DFT results

With vdW-DF3-opt2, we obtain for the CuAuSrSi$_2$ (100) surface (space group #119) (8.5 Å film) a density of states within about 0.2 eV of the Fermi level of 0.376 states/eV per atom.